Calculated properties

With DFT-r2SCAN, we obtain for ZnCaBaTe₃ (Cmcm, orthorhombic) an orientationally averaged effective hole mass (harmonic average) of 0.393 m_0.
With DFT-HSE06, we obtain for Heusler SnCo₂Mn (remark: doubtful; without LO-TO splitting) an ω_max(Γ) of 226 cm^-1.
Calculations on Al₅N₂As₃ (R3m, rhombohedral) with LAK yield a DOS within ~0.2 eV of EF of 0.041 states/eV per atom.
With DFT-HSE06, we obtain for Al₂Nb (P6/mmm, hexagonal) a computed bandgap of 0.0 eV.
Calculations on LuAuOS (Cmme) with SevenNet-0 (machine-learned potential) yield a lowest zone-center optical phonon frequency (negative if imaginary) of 12.10 cm^-1.
With DFT-HSE06, we obtain for Cs2K2OI2 (I4/mmm) (remark: doubtful: two programs disagree under PBEsol) a cell parameter along the c axis of 18.95 Å.
With DFT-HSE06, we obtain for CuAuSrSi₂ (I4̄m2, tetragonal) (-1.6% [001] uniaxial strain) (remark: without LO-TO splitting) an ω_max(Γ) of 387 cm^-1.
Calculations on Ni₂HfSi₂ (I4/mmm, tetragonal) with PBEsol+DMFT yield a largest long-lived d-shell local moment in the paramagnetic state of 0.051 μB, a max. d-shell μ_inst of 0.963 μB and a quasiparticle mass enhancement 1/Z of 1.137.
Calculations on RhCdTlCl₆ (P312, trigonal) (ε_biax = +0.5% in the (101̄0) plane) with HISS+SOC yield a computed bandgap of 3.9 eV.
Calculations on Rb₂H₂Te (C2/c, monoclinic) with DFT-r2SCAN (remark: without LO-TO splitting) yield an ω_max(Γ) of 4286 cm^-1.
Calculations on Sc2CdGa (Fm-3m) with OFR2 yield a volume per atom of 20 A^3/atom.
Calculations on CuCaGeSi₂ (I4mm, tetragonal) (with the lattice vectors of CaPtGeSi₂) with DFT-PBEsol yield a DOS within ~0.2 eV of EF of 0.218 states/eV per atom, a polarization-averaged intraband plasma energy of 5.424 eV, an ωp (basal plane) of 6.395 eV, a Drude plasma frequency for light polarized along c of 2.539 eV, a bulk resistivity × MFP, directional mean of 18.12 10⁻¹⁶ Ω m² and a bulk resistivity × MFP, basal plane of 13.59 10⁻¹⁶ Ω m².
With DFT-HSE06, we obtain for Ag₂LaSrSi₂ (P3̄m1, trigonal) a ΔHf of -0.5 eV per atom.
With DFT-r2SCAN, we obtain for Pb₃Ge₂Sn (Imm2, orthorhombic) a ΔHf of 0.2 eV per atom.
Calculations on IrSbTe (P2₁3, cubic) with SCAN (remark: doubtful: it includes the strain energy of another functional's geometry) yield a ΔHf of -0.5 eV per atom.
With DFT-r2SCAN, we obtain for Li₂KF₃ (Immm, orthorhombic) (ε_biax = -0.8% in the (010) plane) a lowest zone-center optical phonon frequency (negative if imaginary) of 136.7 cm^-1.